Within r2SCAN meta-GGA, tetragonal Al2AsGaP2 (I-4m2) (remark: without LO-TO splitting) is found to have a highest Γ-point phonon frequency of 450 cm⁻¹.